According to r2SCAN meta-GGA, Bi3RhO7 [#20] has a theoretical E_g^SOC of 0.00 eV. At the r2SCAN meta-GGA level, HfPd2Au6 [#12] shows a theoretical E_g^SOC of 0.00 eV. At the HSE06 hybrid DFT level, La2Ni2SbP [#187] shows a theoretical E_g^SOC of 0.00 eV. According to r2SCAN meta-GGA, Zr3PdAu2Al3 [#189] has a theoretical E_g^SOC of 0.00 eV. In experiments on NiCr2O4 (spinel, Fd-3m), the optical gap is 1.8 eV (ceramic, 298 K, UV-Vis absorption). At the GW (G0W0@r²SCAN) level, NiCr2O4 [#46] shows a theoretical E_g^SOC of 2.32 eV, a Z_VBM of 0.69 and a QP weight at the CBM of 0.64. According to r²SCAN+rVV10, CaPdBi2 [#129] has a theoretical E_g^SOC of 0.00 eV. According to r2SCAN meta-GGA, ScZrAu4 [#123] has a theoretical E_g^SOC of 0.00 eV. At the r²SCAN+rVV10 level, Ba4TeAt4 [#12] shows a theoretical E_g^SOC of 0.00 eV. According to r²SCAN+rVV10, PaHBr2 [P63/mmc] has a theoretical E_g^SOC of 0.00 eV. At the r2SCAN meta-GGA level, Mg8Ir2Au [#12] shows a theoretical E_g^SOC of 0.00 eV. According to r²SCAN+rVV10, BiSnSe3 [#11] has a theoretical E_g^SOC of 0.00 eV. At the HSE06 hybrid DFT level, Ba10YBi9O30 [#2] shows a theoretical E_g^SOC of 1.00 eV. At the HSE06 hybrid DFT level, Pt5GaAs [#123] shows a theoretical E_g^SOC of 0.00 eV. According to r²SCAN+rVV10, La3Pd3Bi4 [I-43d] has a theoretical E_g^SOC of 0.00 eV. At the HSE06 hybrid DFT level, Hf3ZrSi4 [#6] shows a theoretical E_g^SOC of 0.00 eV. At the r²SCAN+rVV10 level, Th5PSe4 [#139] shows a theoretical E_g^SOC of 0.00 eV. At the r2SCAN meta-GGA level, Pd8Pt2Ga [#12] shows a theoretical E_g^SOC of 0.00 eV. At the r2SCAN meta-GGA level, YAu4GaAl2 [#166] shows a theoretical E_g^SOC of 0.00 eV. At the r2SCAN meta-GGA level, Sc2AuSi3 [#69] shows a theoretical E_g^SOC of 0.00 eV. According to r2SCAN meta-GGA, BaPtCuSb2 [#129] has a theoretical E_g^SOC of 0.00 eV. According to HSE06 hybrid DFT, LaY4Sb5 [#71] has a theoretical E_g^SOC of 0.00 eV. According to r2SCAN meta-GGA, Ir2PtB2 [I4/mmm] has a theoretical E_g^SOC of 0.00 eV. At the r2SCAN meta-GGA level, Pd2PtCu3 [#65] shows a theoretical E_g^SOC of 0.00 eV. At the HSE06 hybrid DFT level, SrSbAs [#35] shows a theoretical E_g^SOC of 0.00 eV. According to r2SCAN meta-GGA, TiFeIrZn [#119] has a theoretical E_g^SOC of 0.00 eV. According to HSE06 hybrid DFT, Ba2IrPtN [P4/mmm] has a theoretical E_g^SOC of 0.00 eV. According to r2SCAN meta-GGA, Sr2PdPt4Ga3 [P-4m2] has a theoretical E_g^SOC of 0.00 eV. According to r2SCAN meta-GGA, Rb4CaU3O12 [Im-3m] has a theoretical E_g^SOC of 1.73 eV. According to r2SCAN meta-GGA, Ca2Pt4AuGa3 [P-4m2] has a theoretical E_g^SOC of 0.00 eV. According to HSE06 hybrid DFT, Cu2InTe3 [#9] has a theoretical E_g^SOC of 0.00 eV. At the r2SCAN meta-GGA level, Fe2Pt5 [C2/c] shows a theoretical E_g^SOC of 0.00 eV. According to HSE06 hybrid DFT, Mg15ZnO16 [#123] has a theoretical E_g^SOC of 6.08 eV.